Ag4Ni3Sb2O10 in C2/m, T/K = 600 by r2SCAN+U → lattice component of thermal conductivity (κl) 6.1 W m⁻¹ K⁻¹, lattice thermal conductivity without isotope scattering 6.2 W m⁻¹ K⁻¹, κL at 100 nm grain size 4.2 W m⁻¹ K⁻¹, lattice component of thermal diffusivity 2.1 mm²/s, CV/V 2.90 MJ/(m³ K), heat-capacity-weighted mean anharmonic linewidth relative to frequency (%) 3.7
trigonal selenium in P3_121, T/K = 300 by r2SCAN+rVV10 → lattice thermal conductivity along the a axis 1.0 W m⁻¹ K⁻¹, b-axis lattice thermal conductivity 1.0 W m⁻¹ K⁻¹, c-axis phonon thermal conductivity kph 5.0 W m⁻¹ K⁻¹; vs experimental value: thermal conductivity = 1.31 W/(m K) (gray (trigonal), in the basal plane, 298 K), thermal conductivity = 4.52 W/(m K) (gray, along c, 300 K)
Lu2Hf2O7 in C2/m, at 300 K by r2SCAN → lattice component of thermal conductivity (κl) 4.3 W m⁻¹ K⁻¹, lattice thermal conductivity without isotope scattering 4.3 W m⁻¹ K⁻¹, κL at 100 nm grain size 3.1 W m⁻¹ K⁻¹, lattice component of thermal diffusivity 2.1 mm²/s, CV/V 2.10 MJ/(m³ K), heat-capacity-weighted mean anharmonic linewidth relative to frequency (%) 4.1
Y2(CN2)3 in C2/m, at 600 K by r2SCAN → lattice thermal conductivity along the a axis 3.3 W m⁻¹ K⁻¹, b-axis lattice thermal conductivity 3.5 W m⁻¹ K⁻¹, c-axis phonon thermal conductivity kph 6.3 W m⁻¹ K⁻¹
ScAl7N8 in Cm, T/K = 600 by r2SCAN → lattice component of thermal conductivity (κl) 42 W m⁻¹ K⁻¹, lattice thermal conductivity without isotope scattering 42 W m⁻¹ K⁻¹, κL at 100 nm grain size 23 W m⁻¹ K⁻¹, lattice component of thermal diffusivity 13 mm²/s, CV/V 3.33 MJ/(m³ K), heat-capacity-weighted mean anharmonic linewidth relative to frequency (%) 0.63
In2CrS4 in Imma, at 300 K by r2SCAN → lattice thermal conductivity along the a axis 4.7 W m⁻¹ K⁻¹, b-axis lattice thermal conductivity 4.9 W m⁻¹ K⁻¹, c-axis phonon thermal conductivity kph 3.8 W m⁻¹ K⁻¹
CeSi3N5 in P2_12_12_1, T/K = 600 by r2SCAN → lattice component of thermal conductivity (κl) 4.1 W m⁻¹ K⁻¹, lattice thermal conductivity without isotope scattering 4.1 W m⁻¹ K⁻¹, κL at 100 nm grain size 3.1 W m⁻¹ K⁻¹, lattice component of thermal diffusivity 1.4 mm²/s, CV/V 2.99 MJ/(m³ K), heat-capacity-weighted mean anharmonic linewidth relative to frequency (%) 1.8
Rb2Pt(IO3)6 in R-3, T/K = 600 by r2SCAN → lattice thermal conductivity along the a axis 0.94 W m⁻¹ K⁻¹, b-axis lattice thermal conductivity 0.94 W m⁻¹ K⁻¹, c-axis phonon thermal conductivity kph 0.88 W m⁻¹ K⁻¹
Na2Zn2Si2O7 in Ama2, at 300 K by r2SCAN → lattice component of thermal conductivity (κl) 2.6 W m⁻¹ K⁻¹, lattice thermal conductivity without isotope scattering 2.6 W m⁻¹ K⁻¹, κL at 100 nm grain size 2.0 W m⁻¹ K⁻¹, lattice component of thermal diffusivity 1.1 mm²/s, CV/V 2.42 MJ/(m³ K), heat-capacity-weighted mean anharmonic linewidth relative to frequency (%) 2.9
SrAl2As2O7 in R32, at 300 K by r2SCAN → lattice component of thermal conductivity (κl) 4.4 W m⁻¹ K⁻¹, lattice thermal conductivity without isotope scattering 4.4 W m⁻¹ K⁻¹, κL at 100 nm grain size 3.3 W m⁻¹ K⁻¹, lattice component of thermal diffusivity 2.3 mm²/s, CV/V 1.95 MJ/(m³ K), heat-capacity-weighted mean anharmonic linewidth relative to frequency (%) 1.8
YBiO4 in P2/c, T/K = 300 by r2SCAN → lattice thermal conductivity along the a axis 4.2 W m⁻¹ K⁻¹, b-axis lattice thermal conductivity 2.7 W m⁻¹ K⁻¹, c-axis phonon thermal conductivity kph 3.7 W m⁻¹ K⁻¹
tavorite vanadium fluorophosphate, T/K = 300 by r2SCAN+U → lattice component of thermal conductivity (κl) 9.0 W m⁻¹ K⁻¹, lattice thermal conductivity without isotope scattering 9.0 W m⁻¹ K⁻¹, κL at 100 nm grain size 6.3 W m⁻¹ K⁻¹, lattice component of thermal diffusivity 3.8 mm²/s, CV/V 2.38 MJ/(m³ K), heat-capacity-weighted mean anharmonic linewidth relative to frequency (%) 1.5